First-principles data

Sr2MnBiO6 (C2/m, No. 12) by GGA-PBEsol -> net magnetic moment 0.31 μB/atom
ZrPtSe2Te2 (P-3m1), neutral Se vacancy, 24-atom cell by HSE06+D3(BJ) -> density of states within about 0.4 eV of the Fermi level 0.244 states/eV per atom
AlNbO4 (P2/c) by HSE03 -> theoretical smallest direct gap 4.761 eV
B-Ta2O5 (C2/c), Ir substituting for Ta, 1 in 8 by r²SCAN+D3(BJ)-ATM -> net spin moment of the cell 2 μB